Computed values

Compound; Symmetry; System; Method; Theoretical band gap Eg [eV]
L12 TiPd3; Pm-3m; -0.75% biaxial strain in the (111) plane; PBEsol; 0.0
SrScSb; P4/nmm; -; LDA; 0.0
Ba₂Y₂LiAg₃; I4mm, No. 107; -1% [001] uniaxial strain; HISS; 0.0
BaSrInAsO₆; F4̄3m, No. 216; -; MS-B86bl; 0.3